Simulation summary

1. (2×2) phase of fcc-site O on Ir(111) at 1/4 ML coverage, N atom (in C6H14NSi; bonded to 2 C and Si) of reacted SiH3(NiPr2) (split into C6H14NSi (on Ir and O), 2 × H (on Ir) and OH (with O from the slab, with no bond to the surface)), adsorbate coverage of 0.98 per nm²: r2SCAN ΔSCF on r2SCAN+rVV10 geometries (remark: not checked against measurements; other products may be lower) N 1s core-level shift (CLS) referenced to N coordinated by 2 C and Si in gas-phase SiH₃(NiPr₂), aligned to the vacuum level by adding the adsorbate-free surface's work function -0.58 eV, initial-state part of the N 1s shift (relative to N bonded to 2 C and Si in gaseous SiH3(NiPr2), after adding the adsorbate-free surface's work function) 1.48 eV, final-state (screening) part of the N 1s shift (relative to N bonded to 2 C and Si in gaseous SiH3(NiPr2), after adding the adsorbate-free surface's work function) -2.06 eV
2. amorphous Al2O3 with 7.2 OH per nm², reaction [C5H7O2]* + MoOCl4 → Cl* + [C5H7O2]MoOCl3* at a full inhibitor layer of acetylacetone (enol) (bound by Hacac + OH* → C5H7O2* + H2O; 3.6 per nm²), 1.11 nm² cell: r2SCAN+rVV10 (remark: an unconfirmed saddle; one patch of a glass that a learned potential made; the slab has a lower form) atoms-in-molecules (AIM) charge of the reacting Al atom at the transition state 2.59 e, atoms-in-molecules (AIM) charge of the reacting O atom at the transition state -1.28 e, atoms-in-molecules (AIM) charge of the reacting Mo atom at the transition state 2.30 e, atoms-in-molecules (AIM) charge of the reacting Cl atom at the transition state -0.58 e
3. gas-phase negative ion formation via e⁻ + AlCl₃(NH₃) → AlCl₂(NH₃) + Cl⁻: PBE0-D3(BJ)//ωB97X-D3(BJ) (remark: not checked against measurements) thermodynamic threshold (T = 0 K) 1.69 eV
4. a-InZnO (In:Zn = 2:1), O atom (bonded to 2 In and 1 Zn at 1.95 to 2.11 Å), defect-free quenched configuration #2: r2SCAN with semicore states (remark: such values missed their lab check; a learned potential made the glass) ¹⁷O quadrupolar coupling constant C_Q 4.32 MHz
5. single gas-phase pair of neutral B and Kr atoms, lowest-energy electronic solution found: scalar-relativistic r2SCAN highest occupied orbital eigenvalue ε_H at 0.125 Å -3.44 eV, highest occupied orbital eigenvalue ε_H at 0.15 Å -3.38 eV, highest occupied orbital eigenvalue ε_H at 0.2 Å -3.35 eV, highest occupied orbital eigenvalue ε_H at 0.25 Å -3.38 eV, highest occupied orbital eigenvalue ε_H at 0.3 Å -3.26 eV, highest occupied orbital eigenvalue ε_H at 0.35 Å -3.09 eV
6. initially clean Si(100)-p(2×2) with buckled dimers after adsorption of 3.4 HCl molecules per nm², removal of one surface atom as SiCl2(g), A = 1.18 nm² per surface cell: RPBE//r2SCAN+rVV10 (remark: not checked against measurements; an upper bound) lowest removal energy found among the sites, with any ligands supplied by the surface 4.29 eV
7. amorphous HfO2 with 6.7 OH per nm², reaction C4H10O3P* + H2O → BuPO3H2 + OH* at a full inhibitor layer of butylphosphonic acid (bound by BuPO3H2 + OH* → PC4H10O3* + H2O; 3.3 per nm²), 1.19 nm² cell, gas at 10 Pa: transition-state theory on ωB97M-V//r2SCAN+rVV10 (remark: r2SCAN+rVV10 missed its lab check on layers' densities and losses; includes a rearrangement of the surface; one patch of a glass that a learned potential made; the saddle may be that of another motion) activation energy for reaction out of the adsorbed state from the Arrhenius equation at 250 °C 0.89 eV, log10(k/s⁻¹) from the adsorbed state at 250 °C 5.5
8. single gas-phase pair of neutral Ga and Ru atoms, lowest-lying state found, central collision (b = 0), energy in the centre-of-mass frame: scalar-relativistic ωB97M-V (remark: not checked against measurements) distance of closest approach at 1000 eV 0.615 Å, distance of closest approach at 3000 eV 0.4434 Å
9. adsorbed MoOF₃ on Mo(110): rev-vdW-DF2 (remark: this method missed its lab check on binding energies) free energy of adsorption with harmonic vibrational contributions at 200 °C and 10 Pa -2.70 eV, free energy of adsorption with harmonic vibrational contributions at 300 °C and 10 Pa -2.39 eV, free energy of adsorption with harmonic vibrational contributions at 400 °C and 10 Pa -2.09 eV
10. gaseous Si(SiH3)Cl3: PBE0-D3(BJ) permanent electric dipole moment 1.59 D, HOMO level -8.59 eV, computed HOMO-LUMO separation 7.97 eV, vibrational zero-point energy 80.2 kJ/mol, S° at T = 298 K 373 J/(mol K), strongest IR band position (harmonic) 594 cm⁻¹
11. interstitial O near the interface of amorphous Al2O3 on amorphous InGa3Zn2O8, 6.4 Å into the amorphous InGa3Zn2O8 from interface 2, bonded to 1 O at charge +2, bonded to 1 Ga + 2 In + 1 Zn at charge -2: HSE06 (remark: one site in one model; this method missed its lab check) isotropic HFCC (17O) of the atom with the largest spin population, charge state +1 -50.3 MHz
12. Mo₃Si (trimolybdenum silicide) (Pm3̄n, cubic), unsupported (100) film with a thickness of 0.43 nm, made, 3-layer slab, Mo/Si-terminated on both sides: r²SCAN (remark: magnetic here, unlike the bulk, perhaps spuriously) DOS at E_F 0.651 states/(eV atom)
13. gaseous MoO2(NEtMe)⁻, singlet, anion of: (ethylmethylamido)dioxomolybdenum: ωB97X-D3(BJ) Mo Hirshfeld charge 0.36 e, Hirshfeld partial charge on each oxygen atom -0.53 e, Hirshfeld group charge of the methylethylamido (NMeEt) ligand -0.31 e
14. gas-phase ion-pair formation e⁻ + InCl2(OEt) → InCl(OEt)⁺ + Cl⁻ + e⁻: B2GP-PLYP-D3(BJ)//ωB97X-D3(BJ) (remark: not checked against measurements) thermodynamic threshold (T = 0 K) 7.69 eV
15. ZrCp(NMe2)3 adsorbed on α-cristobalite SiO2(101) with 4.9 single silanols per nm², adsorbed without dissociation, 0.61/nm²: r2SCAN+rVV10 (remark: at best metastable, as a reacted form is lower in r2SCAN+rVV10) surface preparation energy (distortion to the adsorption geometry) 0.69 eV, energy cost of distorting the adsorbate from its free geometry to its adsorbed geometry 0.24 eV, interaction energy of the strained adsorbate and surface in the distortion/interaction analysis -2.07 eV, E_c^nl contribution to E_ads -0.56 eV
16. atomic H adsorbed on Co/Si-terminated CoSi(100): rev-vdW-DF2 (remark: this method missed its lab check) ΔE_f (vs. H₂(g)) -0.22 eV
17. the aqueous cleavage of the Si-N bond of Si(OSi(OH)3)(OH)2-NHSiH3 (a cluster model of nitride with silica on it) by H3PO4, 3 further explicit waters, etchant at 1 mol/L, associative path: PBE0-D3(BJ)/SMD//B3LYP-D4 (remark: this method missed its lab check; ωB97M-V's Si-N barriers are far below those from measured etch rates) Gibbs free energy barrier at 25 °C (largest rise from the reactants or any preceding minimum) 25.5 kJ/mol, log10 k (Eyring, per bond, k in s⁻¹, 25 °C, 1 M etchant) 8.3
18. hydrogenated amorphous silicon carbonitride (a-SiCN:H, 39 at.% H, Si₃₆N₂₂C₂₈H₅₄ cell), one Ne atom: rev-vdW-DF2 on r2SCAN+rVV10 geometries (remark: not checked against measurements; the glass is a bond-switching model) gas permeation barrier, taken as the maximum insertion energy along the easiest path through the glass with respect to the free gas (median of 5 supercells) 0.21 eV, median diffusion barrier over 5 cells (highest point on the lowest-barrier path through the glass, relative to the lowest-energy site) 0.28 eV
19. monoclinic ZrO2 (P21/c), interstitial O, charge +1, spin 1/2, about C1 symmetry, nucleus: O with 1 O at 1.36 Å and 3 Zr at 2.20 to 2.38 Å, 1.36 Å from the atom with the most spin: r2SCAN on HSE06 geometries (remark: this charge is never the stable one; in a test radical the isotropic part was over 25% off the all-electron value) a_iso(¹⁷O) -26.5 MHz, ¹⁷O dipolar hyperfine coupling T (A∥ = a_iso + 2T) -33.0 MHz
20. bare NiSi(010), in the setting Pnma, whose b is the shortest axis, intact adsorbed Si2Cl6, coverage 0.89 per nm²: r2SCAN on r2SCAN+rVV10 geometries (remark: the thin slab distorts; the surface is metastable, as it has a lower form; at best metastable, as a reacted form is lower) WF after adsorption 4.24 eV
21. Br-terminated Ge(100)-(2×1) (one Br per dimer atom), etch step (*Ge)GeBr3 → *GeBr + GeBr2(g) (GeBr2 leaving; once the site has reacted with 2 Br2), 1.28 nm² slab model: r2SCAN+rVV10 (remark: includes the strain of a crowded layer; so low a frequency is only rough) TS imag. freq. (lower limit) 38 cm⁻¹
22. amorphous phase of In-Ga-Zn-O with 10:1:1 cation stoichiometry, O atom (bonded to 3 In and 1 Ga at 1.98 to 2.58 Å), defect-free quenched configuration #3: r2SCAN with semicore states (remark: such values missed their lab check; a learned potential made the glass; the sign means little, as η is near 1) ¹⁷O quadrupolar coupling constant C_Q 3.20 MHz
23. Al(hfac)(CH3) adsorbed on Al-terminated θ-CuAl2(001), hfac: hexafluoroacetylacetonate: RPBE//rev-vdW-DF2 (remark: the same calculation in rev-vdW-DF2 missed its lab check) formation energy (reference states: Al(s), CH₄(g), H₂O(g), HF(g), H₂(g)) 9.68 eV
24. polar orthorhombic Hf₀.₅Zr₀.₅O₂ (space group 29) with cation-site Al at 12.5% and compensating O vacancies on 3.12% of the O sublattice, relaxed lattice parameters and positions (zero stress), one Hf₁₄Zr₁₄Al₄O₆₂ SQS, no configurational averaging: r2SCAN+rVV10 (remark: the polar phase is strongly distorted; a more distorted form of the stress-free polar phase is lower) effective number of nearest neighbors of Al 5.0, average length of bonds to Al 1.892 Å, effective number of nearest neighbors of Hf 6.4, average length of bonds to Hf 2.115 Å, effective number of nearest neighbors of Zr 6.3, average length of bonds to Zr 2.129 Å
25. gaseous MnF4⁺, triplet, cation of: manganese tetrafluoride: ωB97X-D3(BJ) central atom–ligand distance d(Mn–F) 1.624 Å, smallest angle subtended at manganese by two bonded fluorine atoms 109 degrees, maximum F-Mn-F angle 110 degrees
26. Si₃N₄ (trisilicon tetranitride) (P6₃/m, hexagonal), β-Si₃N₄ type, pure shear stress on the (0001) plane in the [1̄21̄0] direction: r²SCAN (remark: this method missed its lab check) ratio of ideal shear strength to shear modulus 0.280
27. Ti(OiPr)4 adsorbed on Ru(0001), with a full layer of H in fcc hollows, adsorbed without dissociation, 0.63/nm²: vdW-DF2 (remark: not checked against measurements) adsorption energy, defined as E(adsorbate/surface) − E(surface) − E(free adsorbate) -0.95 eV
28. monoclinic (P21/c) ZrO2 with Gd on 6.25% of the cation sites, Ti on 3.12% of the cation sites and compensating vacancies on 1.56% of the O sites, stress-free, one quasi-random Zr29Gd2TiO63 cell: r2SCAN+rVV10 average Born effective charge of Gd 4.03 e, average Born effective charge of Zr 5.28 e, average Born effective charge of Ti 4.70 e, average Born effective charge of O -2.64 e
29. atomic O adsorbed on Si-terminated PtSi(011) (axes b < a < c): rev-vdW-DF2 (remark: the surface itself rearranges) Bader charge on the adsorbate (net) -1.58 e, adsorption-induced work function shift Δφ for a surface area of 1.58 nm² per adsorbate 0.07 eV, highest harmonic wavenumber of the adsorbate 633 cm⁻¹
30. Si2H6 adsorbed on Si-terminated NbSi2(10-12) precovered with 5.2 I per nm², 1.53 nm² cell: rev-vdW-DF2 (remark: the surface itself rearranges; an adsorbed state may be short-lived) longest intra-adsorbate Si-H bond length 1.50 Å, r(Si–Si) within the adsorbate 2.35 Å
31. the reaction AlCl3F* → AlCl3* + F* on Al-terminated Al3Ta(110): rev-vdW-DF2 (remark: this method missed its lab check) activation energy from the adsorbed reactant 0.34 eV
32. a-InGaO (In:Ga = 3:1), O atom (neighbours In at 2.12 Å (which has 5 O), In at 2.21 Å (5 O), In at 2.34 Å (5 O), In at 2.36 Å (6 O); 3.26 Å from the defect) at an O vacancy (charge +1; the missing O was bonded to 1 In and 2 Ga; nearest metals Ga at 1.7 Å, In at 2.1 Å, Ga at 2.4 Å, Ga at 2.7 Å and Ga at 3.5 Å): HSE06 on r2SCAN geometries (remark: a learned potential made the glass; this form is never the stable one in HSE06) s-projected atomic spin population (PAW sphere) 0.005 electrons, p-electron spin moment of the atom within its PAW sphere 0.048 electrons